{"formula": "hydroxylated α-cristobalite SiO2(101) (single silanols, 4.9 OH/nm²)", "case": "reaction O-SiHMe2* + H2O → O-SiMe2(OH)* + H2 (co-reactant's ligand exchange; following O-H* + SiH2Me2 → O-SiHMe2* + H2; the grafted Si is bonded to one O of the surface), simulation cell of area 1.63 nm²", "xc": "r²SCAN+rVV10", "lower bound on the transition state's imaginary frequency [cm-1]": 478}